| crystal | symmetry | functional | calculated band gap [eV] | measured |
|---|---|---|---|---|
| Zn3P2 | Pn-3m | rSCAN | 0.00 | Zn3P2 (tetragonal, P42/nmc): band gap 1.5 eV (direct) |